First-principles data

rMS-RPBEl run on monoclinic C2NH8Br (P21/m, No. 11), Ge_{N}, 1 in 4 finished: calculated width of the largest electronic gap close to E_F = 4.438 eV, calculated energy gap between occupied and unoccupied states = 0.229 eV
B3LYP run on MnGeO3 (C2/c), Bi substituting for Ge, 1 in 8 (remark: not the ground state; doubtful) finished: calculated width of the largest electronic gap close to E_F = 1.870 eV
HSE06 run on rhombohedral SrTl2SnCl6 (R3, No. 146) finished: calculated width of the largest electronic gap close to E_F = 4.259 eV, calculated energy gap between occupied and unoccupied states = 4.259 eV
HSE06 run on orthorhombic Li2FeAlO4 (Pmn21, No. 31), V_{Li}^0, 32-atom cell finished: calculated width of the largest electronic gap close to E_F = 2.692 eV, calculated energy gap between occupied and unoccupied states = 0.337 eV, M_tot per cell = 19 μ_B, maximum spin magnetic moment on a single atom = 4.117 μ_B
HSE06 run on orthorhombic VAl4O7 (Cmcm, No. 63), v_{O}^0 (site 3 of 3), 24-atom cell finished: calculated width of the largest electronic gap close to E_F = 2.928 eV, calculated energy gap between occupied and unoccupied states = 2.928 eV, M_tot per cell = 6 μ_B, maximum spin magnetic moment on a single atom = 2.452 μ_B
r2SCANh run on rhombohedral CsCaN3O6 (R3, No. 146), Cs_{i}^0, 44-atom cell finished: calculated width of the largest electronic gap close to E_F = 3.243 eV, calculated energy gap between occupied and unoccupied states = 0.000 eV, M_tot per cell = 1 μ_B, maximum spin magnetic moment on a single atom = 0.085 μ_B
DD-RSH-CAM run on AcScTeO6 (P312) finished: calculated width of the largest electronic gap close to E_F = 6.636 eV, calculated energy gap between occupied and unoccupied states = 6.636 eV
DD-r2SCANH run on PbFCl-type CaHCl (P4/nmm), neutral H vacancy, 48-atom cell finished: calculated width of the largest electronic gap close to E_F = 3.305 eV, calculated energy gap between occupied and unoccupied states = 2.921 eV, M_tot per cell = 1 μ_B, maximum spin magnetic moment on a single atom = 0.042 μ_B